Calculated properties

Task: estimate the a search for surface states (r²SCAN) result for monoclinic CaScAl3O7 (space group P21/c) (remark: may differ on a face or cut of like energy).
Answer: calculated extent of unoccupied surface states into the band gap 0.04 eV, calculated extension of filled surface states into the gap from the valence band edge 0.00 eV and calculated portion of the bandgap spanned by surface states 0.04 eV

Task: estimate the r²SCAN result for tetragonal MnCoRhSb (space group P4/nmm).
Answer: bulk modulus 177 GPa

Task: estimate the r²SCAN+rVV10 result for tetragonal KInTe2 (space group I4/mcm) (elements: metals).
Answer: lowest antisite pair formation energy 2.88 eV

Q: What does HSE give for monoclinic CdZn3Sn4N8 (space group C2)?
A: The calculated energy gap is 0.91 eV.

Q: What does r²SCAN give for tetragonal NiIr2Zn2Ge2 (space group P4/mmm)?
A: The formation energy per atom is -0.22 eV/atom.

Q: What does r²SCAN give for trigonal In2(CN2)3 (space group P312)?
A: The volume per atom is 14.1 Å³/atom.

Task: estimate the an optimally tuned hybrid (PBE-based, with a spin-orbit correction) result for Ba2PaAs3 (space group C2/m).
Answer: min. direct gap minus Eg (optimally tuned hybrid DFT) 0.06 eV

Q: What does r²SCAN give for a tetragonal Gd4Cu2O(001) slab (space group I4/mmm)?
A: The γ_surf is 1.05 J m⁻².

Q: What does r²SCAN give for cubic Nb15VMn16 (space group Fm-3m)?
A: The volume per atom is 14.1 Å³/atom.

Task: estimate the r²SCAN result for rhombohedral Ba7In4HfTa4O24 (space group R3m).
Answer: ΔE vs. competing phases 27 meV/atom and cohesive energy of the solid 6.24 eV/atom

Q: What does HSE give for cubic Bi5Sc3O12 (space group I-43m)?
A: The calculated direct gap Eg^dir is 3.78 eV.

Task: estimate the r²SCAN result for cubic RuIrZn6 (space group Fm-3m).
Answer: volume per atom 13.4 Å³/atom